formula & theory & remark & result \\
\hline
Ta21.4Hf4.2Zr4.2O70.2 glass & r²SCAN & a learned potential made the glass & static relative permittivity 19.5 \\
Hf25.9Zn11.1O63 glass & r²SCAN+rVV10 & a learned potential made the glass & volumetric mass density 8.689 g/cm^3; elastic modulus (E) 130 GPa; average number of nearest neighbors per cation 5.85; mean bond length ⟨d⟩ 2.082 Å; energy of formation -3.24 eV atom⁻¹ \\
Hf27Si6.3O66.7 glass & r²SCAN+rVV10 & a learned potential made the glass & volumetric mass density 8.172 g/cm^3; elastic modulus (E) 139 GPa; average number of nearest neighbors per cation 5.89; mean bond length ⟨d⟩ 2.042 Å; energy of formation -3.57 eV atom⁻¹ \\
In33.4W4.1O62.5 glass & r²SCAN+rVV10 & a learned potential made the glass & volumetric mass density 6.985 g/cm^3; elastic modulus (E) 98.6 GPa; average number of nearest neighbors per cation 5.61; mean bond length ⟨d⟩ 2.127 Å; energy of formation -1.86 eV atom⁻¹ \\
GeTeSe glass (atomic ratio Ge:Te:Se = 20:58:22) & r²SCAN with HSE06's shift & a learned potential made the glass & index of refraction (n) for 1550 nm light 3.974 \\
Al19.5La14.4Si5.1O61 glass & a learned potential & - & volumetric mass density 4.308 g/cm^3; number density n 71.10 atoms/nm³; coordination number averaged over all cations 5.239 \\
SiB:H glass (30 at.% Si, 43 at.% B and 27 at.% H, 2.060 g/cm3) & r²SCAN+rVV10 & a learned potential made the glass & elastic modulus (E) 107 GPa; mean coordination number (MCN) 5.20; mean bond length ⟨d⟩ 1.960 Å; energy of formation 0.124 eV atom⁻¹; pressure P 3.0 GPa \\
Hf30.2Al7.1O45.7N16.9 glass & r²SCAN & a learned potential made the glass & static relative permittivity 20.6 \\
Hf29.2La6.4O57.3N7.1 glass & r²SCAN+rVV10 & a learned potential made the glass & volumetric mass density 8.874 g/cm^3; elastic modulus (E) 136 GPa; average number of nearest neighbors per cation 6.34; mean bond length ⟨d⟩ 2.191 Å; energy of formation -3.50 eV atom⁻¹ \\
GeAsTeSe glass (atomic ratio Ge:As:Te:Se = 37:28:5:30) & r²SCAN with HSE06's shift & a learned potential made the glass; this method failed a lab check: Tauc gap, between like materials & calculated Eg (Tauc) 0.735 eV \\
Ti8.4Ge4.4Al1.7Te19.2O66.4 glass & r²SCAN & a learned potential made the glass & static relative permittivity 19.7 \\
WHfN glass (atomic ratio W:Hf:N = 74:10:16) & r²SCAN & a learned potential made the glass & volumetric mass density 16.86 g/cm^3; mean coordination number (MCN) 11.3; mean bond length ⟨d⟩ 2.805 Å; energy of formation 0.0842 eV atom⁻¹ \\
Si14.4Y14.4Ta8.1O48.7N14.5 glass & HSE06 & a learned potential made the glass & calculated bandgap energy with band tails included 4.04 eV \\
amorphous Y71Hf29 oxynitride with 42% N & r²SCAN & a learned potential made the glass & static relative permittivity 20.8 \\
Sn18.5In13.5Si3.6O64.4 glass & r²SCAN & a learned potential made the glass & static relative permittivity 13.7 \\
glassy TiTaSi (atomic ratio Ti:Ta:Si = 57:28:15) & r²SCAN & a learned potential made the glass & volumetric mass density 8.039 g/cm^3; mean coordination number (MCN) 12.2; mean bond length ⟨d⟩ 2.893 Å; energy of formation -0.130 eV atom⁻¹ \\